DFT results

When trigonal tantalum hemicarbide (0001) on top of tetragonal calcium molybdate (101) is calculated with r2SCAN+rVV10, the minimum atom–atom distance between film and substrate is 1.96 angstrom and the interfacial dipole energy is 2.48 eV.

When hexagonal manganese telluride (10-10) on top of tetragonal terbium oxytelluride (101) is calculated with r2SCAN+rVV10, the work of separation per unit area is 0.415 J/m^2, the minimum atom–atom distance between film and substrate is 3.34 angstrom and the interfacial dipole energy is 1.13 eV.